Calculated properties

1. Ga$_4$SbAs$_3$ in #215, keeping the In$_4$SbAs$_3$ lattice: DFT (PBEsol) (remark: doubtful) G$_{Hill}$ 24.24 GPa, modulus of elasticity (Hill average) 51.34 GPa, stiffness matrix element C11 46.34 GPa, stiffness matrix element C12 5.94 GPa, stiffness matrix element C44 27.38 GPa, ν$_H$ 0.059
2. BaSrNb2O6 in P4/mmm: MACE-MPA-0 (machine-learned potential) G$_{Hill}$ 71.76 GPa, modulus of elasticity (Hill average) 187.7 GPa, stiffness matrix element C11 255.3 GPa, stiffness matrix element C12 142.6 GPa, stiffness matrix element C13 88.62 GPa, stiffness matrix element C33 312.7 GPa